Simulation summary

Formula, Symmetry, Method, Formation energy per atom [eV per atom]
Mg₃ZnS₄, Pmn2₁, DFT-r2SCAN, -1.48
La3IrCd3, R-3, DFT-r2SCAN, -0.52
Pa4Al3, P6/mmm, DFT-r2SCAN, -0.20
monoclinic lanthanum orthovanadate, -, r2SCAN+rVV10, -3.33
τ-boride Co₂₁Al₂B₆, -, DFT-r2SCAN, -0.16
CuGaTeS, Cc, DFT-HSE06, -0.54
CdZnSi₂Sb₄, I4̄, DFT-r2SCAN, 0.00
Hf₂VFeAl₂, Cmcm, DFT-r2SCAN, -0.35